## Sn2Te3 [R-3m]
Ziman's formula (on r2SCAN's electron-phonon coupling, with PBEsol's spin-orbit correction) results
rise of the phonon-limited resistivity with temperature at 300 K in r2SCAN, with any correction for spin-orbit coupling: 0.340 % per K

## NaCuO2 [C2/m]
HSE06 with independent particles, at long wavelengths results
long-wave birefringence by independent particles on HSE06's bands: 0.829
long-wave refractive index by independent particles on HSE06's bands: 2.12

## bixbyite In2O3 [Ia-3]
r2SCANh results
electronic permittivity: 4.06
lowest optical vibration at Γ: 100 cm⁻¹
highest vibration at Γ, with the longitudinal shift: 633 cm⁻¹
lab value: electronic permittivity = 4.5

## BaNdAlO4 [I4mm]
r²SCAN results
density: 6.66 g/cm³
energy above competing phases: 79 meV/atom

## MgSnO3 [R3c], (11-20) surface
r²SCAN results
ionization energy: 7.04 eV

## MgFeP [P4/nmm]
r²SCAN results
net moment: 0.00 μB/atom

## Mn3Co3Ga2 [Pmmm]
r²SCAN results
volume: 12.8 Å³/atom

## HfTi5C4 [C2/m]
r2SCAN, from the optical spectrum results
plasma energy of the free electrons: 2.22 eV

## ZnAlAsSe [R3m]
HSE06+D3 results
net moment: 0.00 μB/atom

## Hf4CO [P2_1/c], (011) surface
r2SCAN+rVV10 results
work function: 3.58 eV

## Er2O2(CN2) [P-3m1]
the Bethe-Salpeter equation for an X-ray absorption spectrum (on r2SCAN's bands) results
cross-section at the first peak of the N K edge by the Bethe-Salpeter equation: 5.01 Mb

## Na2Sn2Bi [Cmmm]
Meep, on r2SCAN+rVV10 results
wire-grid extinction ratio at 193 nm: 7.3 dB
wire-grid transmittance at 193 nm: 26 %

## MgRh6GeAs3 [P-6m2]
phonons alone in PBEsol, at 300 K results
mean free path of electrons at 300 K: 3.8 nm

## orthorhombic CaZrO3 [Pnma], (010) surface
r²SCAN results
surface energy: 1.30 J/m2

## LuRu6P4 [P-6m2], (30-31) surface
r²SCAN results
surface energy: 2.22 J/m2

## PbTi2O6 [C2/m]
r2SCAN, without spin-orbit coupling, at 300 K results
density-of-states mass of the electrons: 0.77 mₑ
density-of-states mass of the holes: 6.57 mₑ